Co₆Mn₅Cr [Immm, no. 71]; r²SCAN; Cr 3d projected DOS at the Fermi level (states/eV per Cr atom): 0.89; Mn 3d projected DOS at the Fermi level (states/eV per Mn atom): 0.36; Co 3d projected DOS at the Fermi level (states/eV per Co atom): 0.33
Ga₃PdBa₃ [Cmcm, no. 63]; r²SCAN; Ba 5d projected DOS at the Fermi level (states/eV per Ba atom): 0.67; Pd 4d projected DOS at the Fermi level (states/eV per Pd atom): 0.18; Ga 4s projected DOS at the Fermi level (states/eV per Ga atom): 0.029; Ga 4p projected DOS at the Fermi level (states/eV per Ga atom): 0.65
Ga₉Ru₃La₂ [Cmcm, no. 63]; r²SCAN; La 5d projected DOS at the Fermi level (states/eV per La atom): 0.70; La 4f projected DOS at the Fermi level (states/eV per La atom): 0.096; Ru 4d projected DOS at the Fermi level (states/eV per Ru atom): 0.77; Ga 4s projected DOS at the Fermi level (states/eV per Ga atom): 0.029; Ga 4p projected DOS at the Fermi level (states/eV per Ga atom): 0.27
Mo₆SrSe₈ [R3̄, no. 148]; r²SCAN; Sr 4d projected DOS at the Fermi level (states/eV per Sr atom): 0.11; Mo 4d projected DOS at the Fermi level (states/eV per Mo atom): 0.90; Se 4p projected DOS at the Fermi level (states/eV per Se atom): 0.33
ErAsSe [Pnma, no. 62]; r²SCAN; Er 5d projected DOS at the Fermi level (states/eV per Er atom): 0.002; As 4s projected DOS at the Fermi level (states/eV per As atom): 0.003; As 4p projected DOS at the Fermi level (states/eV per As atom): 0.016; Se 4p projected DOS at the Fermi level (states/eV per Se atom): 0.002
PdFeNi₂O₆ [R3, no. 146]; r2SCAN+U; Ni 3d projected DOS at the Fermi level (states/eV per Ni atom): 0.20; Fe 3d projected DOS at the Fermi level (states/eV per Fe atom): 0.069; Pd 4d projected DOS at the Fermi level (states/eV per Pd atom): 0.23; O 2p projected DOS at the Fermi level (states/eV per O atom): 0.22
Rh2Si [Pnma]; r²SCAN; Rh 4d projected DOS at the Fermi level (states/eV per Rh atom): 0.98; Si 3p projected DOS at the Fermi level (states/eV per Si atom): 0.16
InAu₃Ba₆ [P2₁/m, no. 11]; r²SCAN; Ba 5d projected DOS at the Fermi level (states/eV per Ba atom): 0.73; Au 5d projected DOS at the Fermi level (states/eV per Au atom): 0.022; In 5s projected DOS at the Fermi level (states/eV per In atom): 0.027; In 5p projected DOS at the Fermi level (states/eV per In atom): 1.27